{"formula": "LaO6SbScY", "sg": "R3", "xc": "HSE06", "remark": "doubtful: it includes the strain energy of another functional's geometry", "mixing energy relative to LaScY2O6 and LaScSb2O6 in the R3 structure [meV atom⁻¹]": 107.9}